Calculated properties

Within OFR2, Al4GaN5 (I-4m2) (remark: doubtful) is found to have a direction-averaged hole mass mh (harmonic mean) of 0.692 m_e.
rhombohedral As2 S2 Se1 (R3m) (+0.5% equibiaxial strain in (0001)) was studied in LAK (remark: doubtful), where its direction-averaged hole mass mh (harmonic mean) equals 0.477 m_e.
Within r²SCAN+rVV10, InBiSe2 (R3m) (+0.5% uniaxial strain along [1-100]) is found to have a direction-averaged hole mass mh (harmonic mean) of 0.258 m_e, a ΔE vs. the undeformed cell of 0.094 meV per atom and a σ_uniaxial (tensile > 0) of 0.204 GPa.
monoclinic Hg2 S3 Te1 Zn2 (Cm) was studied in TM (remark: doubtful: the gap is so narrow that the bands may be inverted), where its direction-averaged hole mass mh (harmonic mean) equals 0.114 m_e.
orthorhombic Ag3 P1 S4 (Pmn2_1) (+4.5% [001]/[010] shear strain) was studied in r²SCAN, where its direction-averaged hole mass mh (harmonic mean) equals 0.946 m_e, its ΔE vs. the undeformed cell equals 1.601 meV per atom and its τ equals 0.524 GPa.
PbHg2ZnTe4 (R3m) was studied in r²SCAN, where its direction-averaged hole mass mh (harmonic mean) equals 0.218 m_e.
tetragonal Ga1 O3 Y1 (P4mm) (cell parameters taken from BiGaO3) was studied in TASK (remark: doubtful), where its direction-averaged hole mass mh (harmonic mean) equals 1.017 m_e.
trigonal Ca1 Se3 Sn2 (P-3m1) was studied in rSCAN, where its direction-averaged hole mass mh (harmonic mean) equals 0.170 m_e and its median optical excitation energy equals 3.261 eV.
Within PBEsol, rhombohedral Pb5 S2 Se2 Te1 (R3m) (remark: doubtful: the gap is so narrow that the bands may be inverted) is found to have a direction-averaged hole mass mh (harmonic mean) of 0.106 m_e.
cubic Ba4 P2 S1 (Fd-3m) was studied in r²SCAN (remark: doubtful), where its direction-averaged hole mass mh (harmonic mean) equals 1.953 m_e.
Within PBEsol, monoclinic Ba3 Bi4 Sc2 (C2/m) (-0.75% equibiaxial strain in (100)) (remark: doubtful: the gap is so narrow that the bands may be inverted) is found to have a direction-averaged hole mass mh (harmonic mean) of 0.435 m_e.
Within PBEsol, orthorhombic Nb1 O4 Sc1 (Cmmm) (+1.6% [100] uniaxial strain) is found to have a direction-averaged hole mass mh (harmonic mean) of 2.186 m_e, a ΔE vs. the undeformed cell of 3.737 meV per atom and a σ_uniaxial (tensile > 0) of 6.686 GPa.
Within TASK, PtN2 (Pa-3) (+1.6% biaxial strain in the (001) plane) is found to have a direction-averaged hole mass mh (harmonic mean) of 0.215 m_e.
Experiment gives unstrained Se1 Zn1 (F-43m) a hole mass of 0.6 m_e (density-of-states). rhombohedral Se1 Zn1 (R3m) (under biaxial strain of +1.5% in the (0001) plane, other dimensions fixed) was studied in PBEsol, where its direction-averaged hole mass mh (harmonic mean) equals 0.236 m_e, its ΔE vs. the undeformed cell equals 4.348 meV per atom and its average in-plane stress (tensile positive) equals 2.193 GPa.
LiZnCdGaSe4 (I-4) (+2.25% biaxial strain in the (110) plane, other dimensions held) was studied in r²SCAN, where its direction-averaged hole mass mh (harmonic mean) equals 0.402 m_e, its ΔE vs. the undeformed cell equals 8.469 meV per atom and its average in-plane stress (tensile positive) equals 2.321 GPa.
Within mTASK, CaB4O7 (Cmcm) (+2.4% biaxial strain in the (001) plane) is found to have a direction-averaged hole mass mh (harmonic mean) of 2.925 m_e.
orthorhombic Ga2 Se1 Te2 (Imm2) was studied in HSE06 (remark: doubtful), where its direction-averaged hole mass mh (harmonic mean) equals 0.421 m_e.
monoclinic Ge1 N8 Si2 Sn3 (Cm) (at 10 GPa) was studied in PBEsol, where its direction-averaged hole mass mh (harmonic mean) equals 0.701 m_e.
Within rev-vdW-DF2, rhombohedral Cl3 Ge1 (R-3) (remark: doubtful) is found to have a direction-averaged hole mass mh (harmonic mean) of 2.369 m_e.
Cs4RbCuSb2 (R-3m) (+1% uniaxial strain along [1-100]) was studied in HSE06 (remark: doubtful), where its direction-averaged hole mass mh (harmonic mean) equals 0.932 m_e.
monoclinic B1 Ga2 N1 P2 (Cm) was studied in r²SCAN, where its direction-averaged hole mass mh (harmonic mean) equals 0.290 m_e.
Within PBEsol, monoclinic Hg3 S1 Te2 (C2) (C2-ordered, unlike-pair fraction 48%) (remark: doubtful) is found to have a direction-averaged hole mass mh (harmonic mean) of 0.542 m_e.
Ba2TlNbO6 (R-3) (-0.8% uniaxial strain along [0001]) was studied in TASK (remark: doubtful), where its direction-averaged hole mass mh (harmonic mean) equals 0.703 m_e.
A 2D slab of Ga1 In3 Te4 was studied in r²SCAN, where its direction-averaged hole mass mh (harmonic mean) equals 2.702 m_e.